Simulation summary

WMoSe3Te (P3m1), neutral Se vacancy (site 3 of 3), 24-atom cell by DFT (LDA) → calculated maximum gap around the Fermi energy 0.410 eV, calculated HOMO-LUMO energy gap ΔE_HL 0.410 eV